Calculated properties

Mg2Rh (I4/mcm) was studied in DFT (r2SCAN), where its cell volume per atom equals 18 Å³/atom.
Within DFT (PBEsol), Ba10CaLa (I4/mmm) (+1% biaxial strain in the (100) plane) is found to have a density of electronic states g(E) within roughly 0.4 eV on either side of the Fermi level of 1.527 states/eV per atom, an energy relative to the unstrained structure of 0.848 meV/atom and a mean biaxial stress (tension positive) of 0.243 GPa.
Ca2LaNi (P4mm) was studied in DFT (r2SCAN), where its resistivity–mean free path product in the basal plane equals 19.50 10⁻¹⁶ Ω m² and its product of resistivity and electron mean free path along the c direction equals 24.58 10⁻¹⁶ Ω m².
Within PET-OMat-S (machine-learned potential), VPd2Au (Fmmm) is found to have a cell volume per atom of 15 Å³/atom.
CoNiSi2 (Pmn21) was studied in DFT (r2SCAN), where its unit cell dimension a equals 3.201 angstrom, its cell length b equals 5.110 angstrom, its lattice parameter c equals 5.715 angstrom, its density equals 6.174 g/cm3 and its average nearest-neighbor distance ⟨dNN⟩ equals 2.258 angstrom.
Within MACE-MPA-0 (machine-learned potential), Ru5Ga (Cmmm) (on the lattice of Fe5Ga) is found to have a lowest zone-centre optic mode frequency (negative when imaginary) of 78.81 cm^-1.
Within DFT (r2SCAN), MgY3N (Pm-3m) (+1.5% biaxial strain in the (001) plane) is found to have an energy relative to the unstrained structure of 4.254 meV/atom and a mean biaxial stress (tension positive) of 1.839 GPa.
Within DFT (r2SCAN), CaNbO3 (R-3c) is found to have a density of electronic states g(E) within roughly 0.4 eV on either side of the Fermi level of 0.329 states/eV per atom.
Within DFT (r2SCAN), ZnInGa (P4/nmm) is found to have a lowest zone-centre optic mode frequency (negative when imaginary) of 42.72 cm^-1.
Ba2SnGe (C2) was studied in HISS, where its density of electronic states g(E) within roughly 0.4 eV on either side of the Fermi level equals 0.285 states/eV per atom.
Within PET-MAD-S 1.6 (machine-learned potential), RaPdI6 (R-3m) (remark: without LO-TO splitting) is found to have a top zone-centre optical mode of 179 cm^-1.
Within SCAN+rVV10, In2N (R-3m) is found to have a theoretical E_gap of 0.0 eV.
Within hybrid DFT (HSE06), LuScNb2O8 (Cm) is found to have a lowest zone-centre optic mode frequency (negative when imaginary) of 66.44 cm^-1.
RbLi2ScAs2 (P-3m1) was studied in DFT (LDA) (remark: without LO-TO splitting), where its top zone-centre optical mode equals 480 cm^-1.
HfRu2B2 (I4/mmm) was studied in r²SCAN+SOC, where its cell volume per atom equals 12 Å³/atom.
Within DFT (PBEsol), YCdCu (I4mm) (on the lattice of YAgCu) is found to have a density of electronic states g(E) within roughly 0.2 eV on either side of the Fermi level of 0.554 states/eV per atom, an average electron speed at the Fermi level of 3.963 10⁵ m/s, a directionally averaged bare plasma frequency of 4.094 eV, a basal-plane Drude plasma energy ħω_p of 4.222 eV, a free-carrier plasma energy in the c direction of 3.826 eV and a bulk resistivity × MFP, directional mean of 14.94 10⁻¹⁶ Ω m².
CsKPdC2 (P3m1) (on the lattice of RbKPdC2) was studied in sX-LDA, where its theoretical smallest direct gap equals 2.857 eV.
SrCa2PbTeSe3 (Pm) was studied in DD-r²SCANH, where its theoretical E_gap equals 3.3 eV.
Within DFT (r2SCAN), WMoO4 (R3m) is found to have an average electron effective mass of 0.63 m₀.
Within DFT (r2SCAN), VMnAs (P4/nmm) is found to have a magnetic moment of 0.0 μ_B/atom.
Within hybrid DFT (HSE06), Ce4Mn4SiGe3 (I4mm) (at 20 GPa) is found to have a density of electronic states g(E) within roughly 0.4 eV on either side of the Fermi level of 0.647 states/eV per atom.
Within HSE06+D3(BJ), TiSn2Se6 (C2/m) (on the lattice of ZrSn2Se6) is found to have a theoretical E_gap of 0.5 eV.
InAlGa2P2Bi2 (Amm2) was studied in hybrid DFT (HSE06), where its cell volume per atom equals 27 Å³/atom.
Within PET-MAD-S 1.6 (machine-learned potential), GeSi2 (I41/amd) is found to have a cell volume per atom of 21 Å³/atom.